{"compound": "NiMn₃Nb₂", "space_group": "P6₃/mmc", "method": "Meep, on r²SCAN", "contrast of the mask's dense lines [%]": 92.0, "mask's difference in best focus between two pitches [nm]": 13.3}
{"compound": "La3AgIn2S8", "space_group": "I-42d", "method": "DFT (r2SCAN)", "energy of formation [eV/atom]": -1.61}
{"compound": "Pt₂MgO₄ (100) surface", "space_group": "P4₂/mmc", "method": "DFT (r2SCAN)", "work function [eV]": 6.33}
{"compound": "Ti₃Sc₂N₄", "space_group": "Immm", "system": "spin-orbit: if heavy", "method": "DFT (r2SCAN)", "phonon-limited resistivity at 300 K along the best direction in r2SCAN, with any correction for spin-orbit coupling [μΩ cm]": 28.99, "ratio of the highest to the lowest resistivity by direction in r2SCAN, with any correction for spin-orbit coupling": 2.75, "phonon-limited resistivity at 77 K by Ziman's formula [μΩ cm]": 3.44, "rise of the phonon-limited resistivity with temperature at 300 K in r2SCAN, with any correction for spin-orbit coupling [% per K]": 0.453, "Drude lifetime of the electrons at 300 K in r2SCAN, with any correction for spin-orbit coupling [fs]": 10.7, "plasma energy in r2SCAN, with any correction for spin-orbit coupling [eV]": 3.21}
{"compound": "AgTmTe₂", "space_group": "P3̄m1", "method": "PBEsol, with HSE06's band energies", "acoustic phonons' share of the holes' resistance, to the nearest 5% [%]": 5, "momentum relaxation time of holes [fs]": 27, "hole mobility along c, where the crystal is tetragonal, trigonal or hexagonal [cm²/(V s)]": 92, "hole mobility from full matrix elements, along the best axis [cm²/(V s)]": 180, "size of the Seebeck coefficient with 10¹⁸ holes per cm³, by that model [μV/K]": 420, "holes' density-of-states mass on HSE06's bands [mₑ]": 0.62}
{"compound": "Y₃Te₂Se₂", "space_group": "Cmmm", "system": "start: r²SCAN", "method": "G₀W₀@r²SCAN", "lifetime of electrons at 2 eV by G0W0 [fs]": 3.1, "inelastic mean free path of electrons at 2 eV by G0W0 [nm]": 1.2, "lifetime of holes at 2 eV by G0W0 [fs]": 20.1, "inelastic mean free path of holes at 2 eV by G0W0 [nm]": 6.2, "inelastic mean free path of electrons at 5 eV by G0W0 [nm]": 0.7}
{"compound": "IrOsRe₈", "space_group": "Amm2", "method": "DFT (r2SCAN)", "net moment [μB/atom]": 0.00}
{"compound": "Ni₂BaF₆", "space_group": "P3̄1m", "method": "hybrid DFT (HSE06)", "highest vibration at Γ, without the longitudinal shift, in HSE06 [cm⁻¹]": 452, "strength of the strongest infrared line in HSE06 [km/mol per formula unit]": 1052, "strength per volume of all the infrared lines in HSE06 [km/mol per Å³]": 13.44, "share of the strongest infrared line in the strength of all, in HSE06 [%]": 57, "frequency of the strongest infrared line in HSE06 [cm⁻¹]": 341}